{"formula": "In2SnO", "sg": "P63/mmc", "xc": "PBEsol", "electronic DOS in a window of about ±0.2 eV centered on the Fermi energy [states/eV per atom]": 0.351}
{"formula": "MnAgIn2Te4", "sg": "I-42m", "case": "+1.5% biaxial strain in the (001) plane", "xc": "LDA", "magnetization M [μB per atom]": 0.53}
{"formula": "cobalt palladium nickel silicide (CoPdNiSi6)", "sg": "P3m1", "xc": "r²SCAN", "calculated band gap [eV]": 0.00}
{"formula": "ordered K0.5Li0.5NbS3", "sg": "R3", "case": "+3% biaxial strain in the (10-10) plane", "xc": "PBEsol", "volume [Å^3/atom]": 26.3}
{"formula": "iron iridium silicide (Fe6IrSi)", "sg": "R-3m", "case": "on the lattice of Fe6IrGa", "xc": "r²SCAN+rVV10", "electronic DOS in a window of about ±0.2 eV centered on the Fermi energy [states/eV per atom]": 0.618, "spin polarisation near the Fermi level [%]": -37.96, "highest spin magnetic moment among all atomic sites [μB]": 2.965}
{"formula": "Ba2Mg6Si2Ge", "sg": "Cm", "xc": "r²SCAN", "formation enthalpy [eV/atom]": -0.32}
{"formula": "CdIn2O4 (cadmium indium oxide)", "sg": "P-42m", "xc": "DD-r²SCANH", "calculated direct gap Eg,dir [eV]": 2.616}
{"formula": "Cu2SiSeS2", "sg": "Cc", "xc": "r²SCAN", "K0 [GPa]": 83}
{"formula": "Zn3Sn2Se2Te3", "sg": "C2/m", "xc": "LDA", "volume [Å^3/atom]": 23.7}
{"formula": "wurtzite cadmium(II) selenide", "case": "+4.5% shear strain between [11-20] and [0001]", "xc": "PBEsol", "E_strained − E_unstrained [meV/atom]": 2.285, "shear stress τ [GPa]": 0.579}
{"formula": "Ga4Al2AsSb5", "sg": "C2", "case": "+1% biaxial strain in the (001) plane, other dimensions held", "xc": "HSE06", "calculated band gap [eV]": 0.97}
{"formula": "Pt5SSe4Te5", "sg": "P3m1", "case": "+0.5% biaxial strain in the (0001) plane", "xc": "rev-vdW-DF2", "volume [Å^3/atom]": 22.4}
{"formula": "ZrCrPt6 intermetallic", "sg": "P4/mmm", "case": "on the lattice of VCrPt6", "xc": "r²SCAN", "calculated band gap [eV]": 0.00}
{"formula": "Ga2CrTeO8", "sg": "Cmmm", "xc": "r²SCAN", "magnetization M [μB per atom]": 0.17}
{"formula": "K3BrI2", "sg": "Imm2", "xc": "PBEsol", "volume [Å^3/atom]": 56.4}
{"formula": "Nb5MoRu4 intermetallic", "sg": "P4/mmm", "xc": "HSE06", "remark": "doubtful: it includes the strain energy of another functional's geometry", "formation enthalpy [eV/atom]": -0.34}
{"formula": "SiCl2F3I", "sg": "Cmce", "case": "at 0.5 GPa", "xc": "OFR2", "calculated band gap [eV]": 2.31}
{"formula": "Sn6S2PoTe3", "sg": "C2/m", "xc": "r²SCAN", "ρ [g/cm^3]": 6.250, "mean nearest-neighbour (NN) spacing [Å]": 2.942, "lattice parameter along the a axis [Å]": 7.556, "b-axis length [Å]": 13.48, "length of lattice vector c [Å]": 7.611, "conventional unit-cell parameter β [degrees]": 110.3}
{"formula": "CdAu5Zn2 intermetallic", "sg": "I4/mmm", "xc": "PBEsol", "electronic DOS in a window of about ±0.2 eV centered on the Fermi energy [states/eV per atom]": 0.304}
{"formula": "BeAg2GeO4", "sg": "I-4", "xc": "r²SCAN", "average electron effective mass [m_e]": 0.32}
{"formula": "Al2Ga3N3As2", "sg": "C2", "case": "+3% biaxial strain in the (001) plane, other dimensions held", "xc": "r²SCAN", "calculated direct gap Eg,dir [eV]": 1.172}
{"formula": "YCuSTe", "sg": "P2_1/c", "xc": "PET-OMat-S (machine-learned potential)", "K0 [GPa]": 60}
{"formula": "Sc2Ag2Cu2InSn", "sg": "P-4m2", "xc": "PBEsol", "remark": "without LO-TO splitting", "maximum zone-center phonon frequency (no LO-TO splitting) [1/cm]": 232}
{"formula": "tantalum nickel silicide (Ta2NiSi2)", "sg": "P4/mbm", "xc": "optB88-vdW", "electronic DOS in a window of about ±0.2 eV centered on the Fermi energy [states/eV per atom]": 0.597}
{"formula": "HfVMo2N4", "sg": "P3m1", "case": "+0.5% biaxial strain in the (0001) plane", "xc": "PBEsol+DMFT", "largest persistent d-electron local moment in the paramagnet [μB]": 0.558, "max. instantaneous d moment [μB]": 1.812, "m*/m_band": 1.492}
{"formula": "BaSr3Pb4Bi4S2", "sg": "Amm2", "xc": "HSE06", "calculated band gap [eV]": 0.23}
{"formula": "ordered Ba3Mo0.5W0.5O6", "sg": "R-3", "case": "-1% biaxial strain in the (10-10) plane", "xc": "PET-MAD-S 1.6 (machine-learned potential)", "volume [Å^3/atom]": 18.2}
{"formula": "lanthanum nickel ruthenium germanide (LaNiRuGe2)", "sg": "I-4m2", "xc": "r²SCAN", "K0 [GPa]": 117}
{"formula": "TaMo3Ni2Co2 intermetallic", "sg": "Fmm2", "xc": "PET-OMat-S (machine-learned potential)", "K0 [GPa]": 227}
{"formula": "barium molybdenum oxide (Ba3MoO6)", "sg": "C2/m", "xc": "HSE06", "average electron effective mass [m_e]": 0.80}
{"formula": "CoPt6Fe5 intermetallic", "sg": "Cmmm", "xc": "PBEsol", "lattice parameter along the a axis [Å]": 3.787, "b-axis length [Å]": 11.39, "length of lattice vector c [Å]": 7.418, "ρ [g/cm^3]": 15.66, "mean nearest-neighbour (NN) spacing [Å]": 2.638, "minimum first-shell distance around Co [Å]": 2.640}
{"formula": "TlAsP2S6", "sg": "P21", "xc": "r²SCAN", "formation enthalpy [eV/atom]": -0.34}